First-principles data

## α-Al2O3 with a hydroxylated (0001) facet carrying terminal OH at 5.1 nm⁻² and bridged OH at 5.1 nm⁻², O atom (bonded to H and C; accepting an H bond from O, donating an H bond to O) of intact adsorbed acetic acid, adsorbate coverage of 0.73 per nm²
PBEsol ΔSCF on r2SCAN+rVV10 geometries results
remark: not checked against measurements; a bond of the surface opens
O 1s CLS vs. gaseous AcOH (O site bonded to H and C): -0.29 eV

## zinc-blende ZnS(110), with one H2S for each top Zn, a third of them split into SH and H, band of the umbrella of CH3 bonded to Si (3 modes per cell) at the reacting site after the step S-H* + SiMe3(NMe2) → S-SiMe3* + HNMe2, 1.2 nm² cell
PBEsol results
remark: the product may have lower forms
ω_harm (intensity-weighted mean): 1209 cm⁻¹

## water-driven breaking of the B-O bond in [BF3-OSiH3]⁻ in aqueous solution, with the anion as a cluster model of borosilicate glass, 3 further explicit waters, in pure water, an alternative to the lowest path found, dissociative path
ωB97M-V/SMD//B3LYP-D4 results
remark: this method missed its lab check; rough, as a constrained structure stands in for a saddle
ΔG‡ at 25 °C (maximum rise in G from the reactants or any prior minimum): 166.1 kJ/mol

## gaseous SnMe3(NiPr2), name: (diisopropylamido)trimethyltin
r2SCAN-D4//ωB97X-D3(BJ) results
remark: not checked against measurements; the ion is at best metastable
EA_adiab: -0.31 eV
vertical detachment energy of the anion: 0.95 eV

## O vacancy with added 2 H near the interface of Hf0.5Zr0.5O2/SiO2 on Si(001), 0.1 Å into the amorphous SiO2 from interface 2, the first interface of SiO2 with Hf0.5Zr0.5O2
HISS results
remark: one site in one model; shallow levels aren't counted
preferred charge state for a Fermi level at the Si valence-band edge: 2 e
most stable charge state for a Fermi level at the Si conduction-band edge: 0.00 e

## dissociation of [Pb(H3SiO4)(H2O)3]⁺ into [Pb(H3SiO4)(OH)(H2O)2] and H⁺ in aqueous solution, ligand, in any protonation state: silicate
r2SCAN-D4/SMD//B3LYP-D4 with no outer waters and a literature proton hydration energy results
remark: the same calculation in ωB97M-V/SMD missed its lab check; the method's mean absolute error on like measurements is 4.0 log units
dissociation constant (pKa, 25 °C): 6.3

## zinc-blende indium phosphide (No. 216), P(In) center, charge 0, C3v symmetry, local vibrational mode: the highest of 6, 2-fold degenerate
HSE06 at r2SCAN's lattice results
harmonic vibrational frequency (64-site supercell, single k-point): 413 cm⁻¹

## the reaction Cu(iPr-amd)* → Cu* + iPr-amd* on Al-terminated θ-CuAl2(001) precovered with 16.4 H per nm², 1.83 nm² cell, iPr-amd: N,N'-diisopropylacetamidinate
harmonic transition-state theory on rev-vdW-DF2 results
remark: this method missed its lab check on clean surfaces' barriers; the surface itself rearranges; the layer rearranges into a higher form than its reference, and a lower one may exist; may include a further rebuilding of the surface; the barrier may be far too high, as the top wasn't joined to the reactant; no saddle, as the path falls straight to the products; may be too fast, as any rise to the separated fragments isn't counted
log10(kf/s⁻¹) at 200 °C: -4.0
log10(kf/s⁻¹) at 300 °C: -1.2
log10(kf/s⁻¹) at 400 °C: 0.7

## orthorhombic antipolar HfO2 (space group No. 61, Pbca) containing lanthanum on 3.12% and vanadium on 3.12% of its cation sites, zero pressure, one Hf30LaVO64 SQS
HSE06 on r2SCAN+rVV10 geometries results
remark: not checked against measurements
total energy difference with respect to the polar Pca2_1 polymorph: -2.0 meV per formula unit

## single Re atom on freestanding 1H-phase MoS2 monolayer with both S atoms removed from each of two neighbouring columns
RPBE on r2SCAN+rVV10 geometries results
remark: the same calculation in r2SCAN+rVV10 missed its lab check; at its deepest site the atom has taken the place of one Mo, which it pushed off
Eb at the lowest-energy site, relative to the free atom (positive = bound): 4.88 eV
relative energy of the deepest site (zero: adatom on pristine sheet): -3.91 eV

## 2H-MoS2 (space group P63/mmc) with Ti replacing 4.17% of the Mo atoms (7.7×10²⁰ cm⁻³), layered bulk, neutral dopants in a periodic supercell, undoped r2SCAN+rVV10 lattice parameters, without SOC
HSE06 on r2SCAN+rVV10 geometries results
remark: not checked against measurements; the valence band edge is ill-defined
calculated VBM-referenced mean energy of the in-gap impurity band (IB): 0.08 eV
calculated lower edge of the in-gap impurity band relative to the VBM: 0.01 eV
calculated top of the impurity band in the band gap, measured from the valence band maximum: 0.28 eV
in-gap impurity band (IB) occupancy: 0.0 %
in-gap IB weight on Ti: 12 %
weight on the first coordination shell of Ti of the impurity band (IB) within the bandgap: 12 %

## bare β-Ga2O3(010), surface Ga atom (bonded to 3 O, and to Br of the adsorbate; 0.1 Å below the adsorbate-free surface's top heavy atom; Ga-O 1.76 to 1.87 Å, Ga-adsorbate Br 2.57 Å) beside reacted HBr (split into Br (on Ga) and H (on O)), coverage 0.73 per nm²
PBEsol ΔSCF on r2SCAN+rVV10 geometries results
remark: its lab check passed, but had no case like this; the surface is metastable, as it has a lower form; other products may be lower
Ga 2p3/2 BE shift from the substrate signal: 0.18 eV

## hydroxylated bixbyite In2O3(111), with 3.4 bridging OH per nm², reaction O-InMe2* + O3 → O-InMe(CH2-OOOH)* (oxidant's insertion; following O-H* + InMe3 → O-InMe2* + CH4; the grafted In is bonded to one O and one OH of the surface), 1.78 nm² cell
ωB97M-V//r2SCAN+rVV10 results
remark: not checked against measurements; a higher saddle may lie on the way; a lower path may exist; one determinant describes ozone poorly
Ea from the adsorbed state: 1.30 eV
energy of the transition state above the separated reactants: 0.46 eV
energy barrier of the reverse step: 3.05 eV
ΔE‡_overall, largest rise from any state to a subsequent one: 1.30 eV

## amorphous In-Zn oxide (In:Zn = 1:1), O atom (bonded to 1 In and 2 Zn; 3.07 Å from the defect) at an O vacancy holding one H (charge -1; as H on metal; the missing O was bonded to 1 In and 2 Zn; nearest metals Zn at 1.7 Å, In at 1.9 Å, Zn at 2.0 Å, Zn at 3.1 Å and Zn at 3.4 Å)
LAK on r2SCAN geometries results
remark: such values missed their lab check; a learned potential made the glass; it may ionize in a larger cell; metals trap two of the electrons, and in HSE06 such forms are almost never as stable as charge +1
¹⁷O quadrupolar coupling constant C_Q: 4.61 MHz

## reaction HfBr4(g) + 4 SiH4(g) → HfSi2(s) + 2 SiBr2(g) + 8 H2(g)
optB88-vdW//rev-vdW-DF2 results
remark: this method missed its lab check, putting depositions too far uphill
ΔE_elec of reaction: 3.46 eV
Gibbs free energy of reaction at 200 °C and 1 bar partial pressure of each gas: 0.41 eV
Gibbs free energy of reaction at 300 °C and 1 bar partial pressure of each gas: -0.16 eV
Gibbs free energy of reaction at 400 °C and 1 bar partial pressure of each gas: -0.74 eV

## bare W(110), C atom (in C8H21N2Si; bonded to 3 H and C; one of 3 alike) of reacted SiH2(NEt2)2 (split into C8H21N2Si (on W) and H (on W)), coverage 0.67 per nm²
r2SCAN on r2SCAN+rVV10 geometries results
remark: other products may be lower; the hole is probably overscreened in this small cell; a charge-transfer final state, so the main line may lie higher
atoms-in-molecules (AIM) charge on C with the core vacancy present and its charge counted: -1.10 e
number of electrons gained by the adsorbate on core-hole formation from Bader analysis, which overestimates the charge transfer: 0.57

## zinc blende ZnO with Na on 25% of the cation sites and Al on 25% of the cation sites, stress-free, one quasi-random Zn24Na12Al12O48 cell
LDA results
remark: not checked against measurements
ΔE vs. wurtzite (B4): 27.5 meV per formula unit

## Ru(0001) with one hcp-bound O atom per four top-layer Ru atoms (2×2 periodicity), C atom (bonded to 2 H, N and C) of intact adsorbed (3-aminopropyl)triethoxysilane, adsorbate coverage of 0.57 per nm²
r2SCAN ΔSCF on r2SCAN+rVV10 geometries results
remark: its lab check passed, but had no case like this
C 1s binding energy (referenced to the Fermi level, calibrated to one measured line): 285.90 eV

## NH2/H-terminated Si(100)-(2×1) (one of each per dimer, all NH2 on the same side of the dimer row), band of the wag of CH2 bonded to C and N (mixed with the umbrella of CH3 bonded to C; 3 modes per cell) at the reacting site after the step N-H* + Hf(NEtMe)4 → N-Hf(NEtMe)3* + HNEtMe, 1.2 nm² supercell
r2SCAN+rVV10 results
remark: the product may have lower forms
ω_harm (intensity-weighted mean): 1374 cm⁻¹

## the reaction Co(CO)3(NO)* → Co(CO)2(NO)* + CO* on Co/Si-terminated CoSi(100) precovered with 5.1 CH3 per nm², 1.17 nm² cell
harmonic transition-state theory on optB88-vdW//rev-vdW-DF2 results
remark: the same calculation in rev-vdW-DF2 missed its lab check on clean surfaces' barriers; the surface itself rearranges; the layer rearranges into a higher form than its reference, and a lower one may exist; an adsorbed state may be short-lived; the barrier may be too high, as the path starts above the reactants' lowest state; may be too fast, as any rise to the separated fragments isn't counted
log10(kf/s⁻¹) at 200 °C: 2.6
log10(kf/s⁻¹) at 300 °C: 4.3
log10(kf/s⁻¹) at 400 °C: 5.5

## bare Al(111), band of the symmetric Al-Si stretch of Si bonded to three Al and two C (mixed with the motion of the slab's own bonds; one mode per cell) at the reacting site after the step SiMe3* → SiMe2* + Me* (earlier: SiMe3(NMe2) dissociates at its bond to NMe2), 1.1 nm² cell
PBEsol results
remark: the product may have lower forms
average length of the stretching bonds: 2.662 Å

## gaseous HiPr-amd, name: N,N'-diisopropylacetamidine
binary-encounter-Bethe (BEB) theory on G0W0 levels//ωB97X-D3(BJ) results
remark: this method missed its lab check
peak total electron-impact ionisation cross-section: 28.0 Å²

## 4H-silicon carbide (No. 186), C(i)-H(i), net magnetization 0 μB (q = +1), 1 μB (q = 0)
HSE06 results
remark: such barriers missed their lab check, and real ones can be far lower
Marcus barrier height for electron trapping at the defect with charge +1: 0.94 eV
classical hole capture barrier at charge 0 from the configuration coordinate diagram: 0.51 eV
ΔEb for h⁺ capture (Marcus), initial charge state 0: 0.43 eV

## clean TiC(100), ordered monolayer of the carboxylic acid C9H18O2 (R-COOH → RCOO* + ½ H2, R = octyl), 3.57 molecules per square nanometre, with 1 in the computational cell
rev-vdW-DF2 results
remark: this kind of calculation missed its lab check; such tilts were far too large
tilt angle of the tails relative to the surface normal: 51 °

## P substituting for Si at the coincidence interface of Si-terminated CoSi2(111) with N-terminated wurtzite AlN(000-1), one solute atom per 1.10 nm², matched at 9:13 surface cells, rotated by 13.9°, AlN strained by 0.7% and 0.7%
r2SCAN results
remark: not checked against measurements; an idealized interface, with no sites tried inside the AlN
solute binding energy at the most stable site relative to a substitutional site in bulk CoSi2, negative if bound: -0.18 eV

## clean Rh(111), ordered monolayer of the alcohol C4H10O (R-OH → RO* + ½ H2, R = butyl), 4.02 molecules per square nanometre, with 1 in the computational cell
optB88-vdW on rev-vdW-DF2 geometries results
remark: not checked against measurements
reaction energy per molecule relative to the uncoated surface and gas-phase molecules (negative = favorable): -0.78 eV

## amorphous In-Ga-Zn oxide (In:Ga:Zn = 4:1:1), O atom (bonded to 2 In and 1 Ga; 3.74 Å from the defect) at interstitial H (charge -1; as a hydroxyl; nearest metals In at 2.4 Å, Ga at 2.5 Å, In at 2.5 Å, In at 2.6 Å and Zn at 2.7 Å)
r2SCAN results
remark: such values missed their lab check; a learned potential made the glass; it may ionize in a larger cell; metals trap two of the electrons, and in HSE06 such forms are almost never as stable as charge +1; includes a lasting rearrangement of the glass; the sign means little, as η is near 1
¹⁷O quadrupolar coupling constant C_Q: -3.42 MHz
η (EFG): 0.90

## amorphous oxide with a metal composition of In:Ga:Zn = 3:1:1, In atom (bonded to 5 O and 2 H; to 6 O without the defect; 1.94 Å from the defect) at an O vacancy holding two H (charge 0; as two H on metals; the missing O was bonded to 3 In and 1 Zn; nearest metals In at 2.1 Å, In at 2.1 Å, Zn at 2.3 Å, In at 2.5 Å and Zn at 2.9 Å)
HSE06 on r2SCAN geometries results
remark: such values missed their lab check, which had only other elements; a learned potential made the glass
¹¹⁵In quadrupolar coupling constant C_Q: -110 MHz

## V_O defect in the vicinity of the interface between HfO2/SiO2 and Si0.75Ge0.25(001) coherently strained to Si, 2.6 Å into the amorphous SiO2 from interface 1, the upper (001) face of Si0.75Ge0.25 against SiO2, total charge 0, reaction: among the atoms of Si-Si + HF, a step that breaks F-H and forms Hf-O, O-Hf, Si-H and Si-F
RPBE results
remark: one path at one site in one model; the reactants have a lower arrangement; not checked against measurements
energy of reaction (final minus initial state): -3.54 eV

## boron nitride (No. 216), Fe(B) center, net charge +1 e
r2SCAN + T-matrix results
remark: not checked against measurements; the defect's scattering is probably a little low; a charged defect's resonance can depend on the cell's size
lowest resonant phonon-scattering frequency, sharp or broad, from the scattering phase shifts: 8.0 THz

## Ge(100)(2×1) with two F atoms per dimer (one on each Ge), etch step (*Ge)2GeF2 + HCl(g) → (*Ge)GeClF2 + *GeH (HCl breaking the Ge-Ge back bond; once the site has reacted with 1 F2), 1.28 nm² supercell
HSE06-D3(BJ)//r2SCAN+rVV10 with a ωB97M-V cluster correction results
remark: r2SCAN+rVV10 missed its lab check on barriers
Ea (from the adsorbed state): 2.01 eV
ΔETS vs. isolated reactants: 1.71 eV
Ea (reverse): 1.82 eV
effective activation energy Ea,eff (greatest rise from any state to any later state): 2.01 eV

## the reaction ScCp3* → ScCp2* + (Cp)* on Al/Sc-terminated Al3Sc(111) precovered with 2.5 CH3CH(CH2)CH3 per nm², 2.03 nm² cell
harmonic transition-state theory on RPBE//rev-vdW-DF2 results
remark: the barrier may be too high, as the path starts above the reactants' lowest state; any barrier to entering the layer is left out; only an estimate, as no saddle converged; may be too fast, as any rise to the separated fragments isn't counted
decadic logarithm of the reactive sticking coefficient at 300 °C in the absence of blocking by the layer: -19.6